DFT results

ordered Ta₀.₅Nb₀.₅C [R3m], neutral vacant C site (site 1 of 2), periodic cell with 28 atoms / DFT-PBEsol / density of states N(E) averaged over approximately E_F ± 0.4 eV: 0.259 states/eV per atom
RbSTl [C2/m], neutral vacant Tl site, periodic cell with 36 atoms / DFT (r2SCAN) / mean outward relaxation of the nearest neighbours around the defect: 0.111 Å / maximum host-atom displacement: 0.636 Å
Ge₂NiPd₂Ru (001) surface [P4₂/nmc], d_slab = 6.4 Å / hybrid DFT (HSE06) (remark: doubtful: it includes the strain energy of another functional's geometry) / surface energy per unit area: 1.30 J m⁻²
Ag₃MnS₄ [I-42m] / PBEsol+DMFT / maximum PM-phase persistent d-shell moment: 2.222 μ_B / largest equal-time local magnetic moment of any d shell: 2.759 μ_B
Fe₂NiPt (100) surface [I4/mmm], d_slab = 5.5 Å / DFT-PBEsol / vacuum work function: 4.91 eV
L12 Cu₃Pt, Mn-for-Pt substitution, 1-in-8 replacement / DFT (r2SCAN) / density of states N(E) averaged over approximately E_F ± 0.4 eV: 0.359 states/eV per atom / spin polarisation of the electronic states near the Fermi level: -9.50 % / net μ_spin per cell: 4.74 μ_B / highest spin moment of any atom: 4.132 μ_B
Ruddlesden-Popper Sr2TiO4 [I4/mmm], Cu substituting for Ti, 1 in 5 / DFT (r2SCAN) / substitution energy: 9.96 eV
Ba2Au4ZnGa3 [C222], Al substituting for Ga (4-fold site), 1 in 9 / vdW-DF-cx (remark: doubtful: it includes the strain energy of another functional's geometry) / substitution energy: -0.06 eV